Calculated properties

hexagonal ScCo₆Si₄ (space group P6̄m2, hexagonal)
functional: r2SCAN meta-GGA
resistivity–mean free path product along the worst axis: 26.2 ×10⁻¹⁶ Ω m²
spin polarisation of the current: 17 %

K4Zn2GeSi (space group Amm2)
functional: HSE06 hybrid DFT
calculated energy band gap: 0.74 eV

triclinic C₁₂H₈IN₃ (space group P1̄, triclinic)
functional: r2SCAN + SOC
band gap Eg including spin-orbit coupling (r2SCAN): 3.01 eV

monoclinic Bi₅Os₂O₁₂ (space group C2/m, monoclinic)
functional: r2SCAN meta-GGA
calculated energy band gap: 0.16 eV

hexagonal Nb₄AuC₂Sb (space group P6̄m2, hexagonal)
functional: r2SCAN meta-GGA
small-sphere absorption in water over the 400–700 nm range: 13 μm²/μm³
small-sphere absorption in water over the 700–1350 nm range: 3.9 μm²/μm³

rhombohedral V₂CSe₂ (space group R3̄m, rhombohedral)
functional: r2SCAN+rVV10
colour parameter L*: 74
a* value: -3
CIE 1976 b* coordinate: 0.00
C*: 3

orthorhombic CsMgUF₆ (space group Imma, orthorhombic)
functional: r2SCAN+U
absolute value of the nuclear quadrupole coupling constant of magnesium: 6.94 MHz
highest NQR transition frequency for Mg: 2.04 MHz

triclinic C₂₂H₂₀Ag₂F₆N₄O₆S₂ (space group P1̄, triclinic)
functional: r2SCAN+rVV10
principal EFG component Vzz at the Ag site: -15.6 ×10²¹ V/m²
EFG asymmetry (Ag): 0.50
principal EFG component Vzz at the S site: 2.74 ×10²¹ V/m²
EFG asymmetry (S): 0.76
absolute value of the nuclear quadrupole coupling constant of sulfur: 4.60 MHz
highest NQR transition frequency for S: 2.51 MHz

C9H19AlN2 (space group Pmmn)
functional: r2SCAN+rVV10
density of states effective mass for electrons: 5.2 m0
300 K effective density of conduction-band states NC: 3e+20 cm⁻³
energy separation between the two lowest conduction bands: 0.18 eV
mh: 2.1 m0
hole DOS mass mdh: 2.5 m0
VB effective density of states at 300 K: 9.6e+19 cm⁻³

orthorhombic CsSr₂BiO₅ (space group Immm, orthorhombic)
functional: r2SCAN meta-GGA
density of states effective mass for electrons: 0.62 m0
300 K effective density of conduction-band states NC: 1.2e+19 cm⁻³
energy separation between the two lowest conduction bands: 3.50 eV
mh: 3.9 m0
hole DOS mass mdh: 6.9 m0
VB effective density of states at 300 K: 4.5e+20 cm⁻³

monoclinic BaIn₃Sn₂ (space group C2/m, monoclinic)
functional: r2SCAN meta-GGA
Re(ε) at 633 nm: -4.4
imaginary part of the dielectric function at 633 nm: 29

orthorhombic NiCu₅Zn₆ (space group Cmmm, orthorhombic)
functional: r2SCAN meta-GGA
small-sphere absorption in water over the 400–700 nm range: 29 μm²/μm³
small-sphere absorption in water over the 700–1350 nm range: 1.4 μm²/μm³